Computed values

Ga2SeS (P3m1); PET-OMAD-S+D3(BJ) (machine-learned potential); cell volume per atom 21.5 Å3/atom
TiSnSe4 (Imma); PBE; bulk modulus K 32 GPa